DFT results

Within rev-vdW-DF2//r2SCAN+rVV10, the reaction Al* + 3 F* + Hhfac(g) → Al vacancy + AlF2(hfac)(g) + HF(g) at a top Al atom (originally bonded to 5 F) on amorphous-phase AlF3 (surface area of 1.39 nm² per cell) (remark: r2SCAN+rVV10 missed its lab check on which materials etch; one site of one small amorphous model) is found to have an energy of the overall reaction per atom removed of 2.88 eV.
SiH4 adsorbed on fluorinated rutile GeO2(110), with 5.6 terminal F and 5.6 bridging F per nm² (coverage 0.93 per nm², intact) was studied in r2SCAN+rVV10, where its E_def(surface) equals 0.00 eV, its adsorbate strain energy (distortion/interaction analysis) equals 0.00 eV, its interaction energy (E_int) of the distorted fragments, adsorbate and surface equals -0.19 eV, its E_ads,nl (nonlocal dispersion part of the adsorption energy) equals -0.13 eV, its change in zero-point energy upon adsorption equals 0.04 eV and its ω_max of the adsorbate (harmonic) equals 2254 cm^-1.
The reaction Mo(C6H6)(C6H6·H)* + H2 → Mo(C6H6·H)(H2)* + C6H6 (with further changes of bonds, with the co-reactant's H-H bond parted) on amorphous SiO2 with 4.1 OH per nm², carrying the product of O-H* + Mo(C6H6)2 → O-Mo(C6H6)(C6H6·H)* (surface cell area 1.45 nm², p = 10 Pa) was studied in transition-state theory on HSE06-D3(BJ)//r2SCAN+rVV10 (remark: not checked against measurements; a lower path may exist; from a constrained structure, not a true saddle; one patch of a glass that a learned potential made; other bonds change too; the precursor's own reaction is doubtful; the slab has a lower form; with estimated vibrations), where its log10 of net reaction events per site per second at 150 °C, disregarding competing reactions equals -10.5, its log10 of net reaction events per site per second at 250 °C, disregarding competing reactions equals -7.8, its log10 of net reaction events per site per second at 350 °C, disregarding competing reactions equals -6.0 and its log10 of net reaction events per site per second at 450 °C, disregarding competing reactions equals -4.7.
Within r2SCAN + Boltzmann transport with electron-phonon scattering, Li2IrIn (space group F-43m) (remark: this method missed its lab check) is found to have a ρ_ph(295 K) of 7.60 μΩ cm and an EMFP at 295 K (ρλ product / phonon-limited resistivity) of 15.2 nm.
gaseous [(CuH)2]⁻ (doublet, anion of: copper monohydride dimer) was studied in ωB97X-D3(BJ), where its Cu–Cu interatomic distance equals 2.531 Å and its smallest Cu–H separation equals 1.555 Å.
Within r2SCAN+rVV10, free-standing 1T-HfS2 monolayer with S at the Hf site (remark: such values missed their lab check) is found to have a transition level (+2/0) above E_v of -0.51 eV, a transition level (+2/0) below E_c of 2.13 eV, a charge-state transition energy E(+2/0) on the absolute vacuum scale of -7.21 eV, a transition level (0/−2) above E_v of 1.56 eV, a transition level (0/−2) below E_c of 0.06 eV and a charge-state transition energy E(0/-2) on the absolute vacuum scale of -5.15 eV.
Within HSE06 on r2SCAN geometries, an O atom (bonded to 4 In; 3.04 Å from the defect) at an O vacancy holding two H (charge +2; as one H on metal and a hydroxyl; the missing O was bonded to 3 In; nearest metals In at 2.1 Å, In at 2.1 Å, In at 2.3 Å, In at 3.4 Å and In at 3.6 Å) in amorphous In-Zn oxide (In:Zn = 5:1) (remark: such values missed their lab check; a learned potential made the glass; includes a lasting rearrangement of the glass) is found to have a C_Q(¹⁷O) of -1.54 MHz.
Within r2SCAN+rVV10, Ga/F co-substituted tetragonal ZrO2 of space group P42/nmc, with Ga on 3.12% of cation sites and F on 1.56% of anion sites (fully relaxed, single Zr31GaO63F SQS) (remark: not checked against measurements) is found to have a Hill bulk modulus, B_H of 186 GPa and an isotropic aggregate shear modulus, (G_V + G_R)/2 of 68 GPa.